| Formula | Symmetry | Case | Theory | Remark | Si-29 contact hyperfine constant [MHz] | b(²⁹Si) (A∥ = a + 2b) [MHz] |
|---|---|---|---|---|---|---|
| diamond cubic silicon | Fd-3m | interstitial carbon next to interstitial hydrogen (C_i–H_i), charge 0, spin 1/2, about C1 symmetry, nucleus: Si with 1 C at 1.91 Å and 3 Si at 2.32 to 2.44 Å, 2.77 Å from the atom with the most spin | PBEsol on HSE06 geometries | the isotropic part lacks core polarization | -41.5 | -0.66 |
| α-quartz silica | - | silicon-site boron next to silicon-site magnesium (BSi–MgSi), charge -2, spin 1/2, about C1 symmetry, nucleus: Si with 4 O at 1.59 to 1.64 Å, 3.73 Å from the atom with the most spin | DD-PBE0 on HSE06 geometries | the isotropic part lacks core polarization | 0.41 | -0.30 |
| 4H-SiC | P63mc | B on C's site next to a vacancy of C, 4H polytype, charge 0, spin 1/2, on the quasi-cubic site of C and the quasi-cubic site of C, about C1 symmetry, nucleus: Si with 3 C at 1.86 to 1.92 Å, 3.01 Å from the atom with the most spin | r2SCAN on HSE06 geometries | rough, as it's sensitive to the k-mesh; the isotropic part lacks core polarization | -60.8 | -10.0 |
| β-silicon nitride | - | silicon-site yttrium (YSi), charge 0, spin 1/2, about Cs symmetry, nucleus: Si with 4 N at 1.71 to 1.75 Å, 1.73 Å from the atom with the most spin | DD-PBE0 on HSE06 geometries | the isotropic part lacks core polarization | 26.4 | -0.26 |
| Si2N2O | Cmc21 | F on O's site next to interstitial H, charge -1, spin 1/2, about Cs symmetry, nucleus: Si with 1 H at 1.76 Å, 3 N at 1.79 to 1.81 Å, 1 F at 1.90 Å and 1 Si at 2.47 Å, with the most spin, mean of 2 alike | DD-PBE0 on HSE06 geometries | this charge is never the stable one; the isotropic part lacks core polarization | -275 | -24.1 |